Simulation summary

Calculations on Ag8Cu (C2/m) with r²SCAN yield a shortest distance between two atoms of 2.714 Å.
With HSE, we obtain for LaSeO₃F (P2₁/m, no. 11) a shortest distance between two atoms of 1.663 Å.
Calculations on cobalt chromium phosphide (CoCrP₂) (P2₁/m, no. 11) with r²SCAN yield a shortest distance between two atoms of 2.232 Å.
Calculations on barium zirconium tungsten nitride (BaZrWN₄) (P2₁/m, no. 11) with HSE yield a shortest distance between two atoms of 1.782 Å.
With r²SCAN, we obtain for the (110) face of Mo-Cr compound MoCr₄ (I4/m, no. 87) (9.1 Å thick film) (remark: doubtful) a shortest distance between two atoms of 2.201 Å.
Calculations on scandium oxide (Sc₆O₅) (C2/m, no. 12) with r²SCAN yield a shortest distance between two atoms of 2.199 Å.
Calculations on lanthanum ruthenium gallium carbide (La₂Ru₂Ga₂C) (C2/m, no. 12) with r²SCAN yield a shortest distance between two atoms of 1.867 Å.
With r²SCAN, we obtain for potassium mercury sulfide (KHgS) (C2/m, no. 12) a shortest distance between two atoms of 2.681 Å.
Calculations on WInO4 (P21/c) with r²SCAN yield a shortest distance between two atoms of 1.922 Å.
With r²SCAN, we obtain for indium selenide (In₃Se₄) (C2/m, no. 12) a shortest distance between two atoms of 2.693 Å.
With r²SCAN, we obtain for tin telluride (SnTe₅) (P2/m, no. 10) a shortest distance between two atoms of 2.785 Å.
With HSE, we obtain for rubidium sodium magnesium oxide (RbNaMgO₂) (C2/c, no. 15) a shortest distance between two atoms of 1.983 Å.
Calculations on zirconium sulfide (Zr₅S₂) (C2/c, no. 15) with r²SCAN yield a shortest distance between two atoms of 2.555 Å.
With GGA-PBEsol, we obtain for AuSrSbSe₃ (P2₁/m, no. 11) a shortest distance between two atoms of 2.555 Å.
Calculations on Ca₅S₄Se (C2/m, no. 12) with HSE yield a shortest distance between two atoms of 2.833 Å.
With GGA-PBEsol, we obtain for BiSO3F (P21/m) a shortest distance between two atoms of 1.524 Å.
With GGA-PBEsol, we obtain for Zr2Ti4MoN7 (C2/m) a shortest distance between two atoms of 2.034 Å.
Calculations on Ba₂Si₃O₈ (P2₁/c, no. 14) with HSE yield a shortest distance between two atoms of 1.579 Å.
Calculations on Ca₅As₄P₄ (C2/m, no. 12) with HSE yield a shortest distance between two atoms of 2.147 Å.
With r²SCAN, we obtain for Ni4CuSn (C2/m) a shortest distance between two atoms of 2.469 Å.
With r²SCAN, we obtain for PbCdAsP (Cc, no. 9) a shortest distance between two atoms of 2.566 Å.
Calculations on yttrium zinc selenide (Y₆ZnSe₅) (C2/m, no. 12) with r²SCAN yield a shortest distance between two atoms of 2.797 Å.
Calculations on Al₂Ga₃N₂Sb₃ (Cm, no. 8) with r²SCAN yield a shortest distance between two atoms of 1.958 Å.
Calculations on yttrium scandium indium nitride (YScIn₂N₄) (P2₁/m, no. 11) with HSE yield a shortest distance between two atoms of 2.238 Å.
With GGA-PBEsol, we obtain for La3Pt4Ge2 (C2/m) a shortest distance between two atoms of 2.453 Å.
With r²SCAN, we obtain for the V-Rh compound V₃Rh₇ (C2/m, no. 12) a shortest distance between two atoms of 2.564 Å.
With r²SCAN, we obtain for γ-TaNO a shortest distance between two atoms of 1.913 Å.
With r²SCAN, we obtain for NbPt4Pd2 (C2/m) a shortest distance between two atoms of 2.732 Å.
Calculations on NbZrNO₃ (P2₁, no. 4) with HSE yield a shortest distance between two atoms of 1.917 Å.
With r²SCAN, we obtain for platinum palladium telluride (PtPdTe₄) (C2/m, no. 12) a shortest distance between two atoms of 2.699 Å.
With r²SCAN, we obtain for Cu₂SbTe₃ (Cc, no. 9) a shortest distance between two atoms of 2.535 Å.
Calculations on Cu2ZrSTe2 (C2/m) with HSE yield a shortest distance between two atoms of 2.325 Å.